DFT results

H_i near the SiO2/Si(001) interface in model 2, 1.2 Å into the Si from interface 1, bonded to 2 Si at charge +1, bonded to 1 O at charge -1; HSE06 hybrid DFT (remark: one site in one model; shallow levels aren't counted; the H stays a proton, with its electrons on the stack's own atoms); preferred charge state for a Fermi level at the Si valence-band edge: 1 e; stable defect charge at the n-type limit of the Si gap (EF = E_CBM): -1 e
Ge on Si's site near the interface of HfO2/SiO2 on Si(001), 0.7 Å into the amorphous SiO2 from interface 2, the first interface of SiO2 with HfO2, at a site bonded to 4 O; HISS (remark: one site in one model; shallow levels aren't counted; includes a wider rearrangement of the stack); preferred charge state for a Fermi level at the Si valence-band edge: 0.00 e; stable defect charge at the n-type limit of the Si gap (EF = E_CBM): -2 e
Si monovacancy near the interface between Al2O3 and Si(001), 4.6 Å into the Si from interface 2, the lower (001) face of Si against Al2O3, at a site bonded to 4 Si; TASK (remark: one site in one model; shallow levels aren't counted; a nearby site is lower; a lower state of another sort isn't counted); preferred charge state for a Fermi level at the Si valence-band edge: 0.00 e; stable defect charge at the n-type limit of the Si gap (EF = E_CBM): -2 e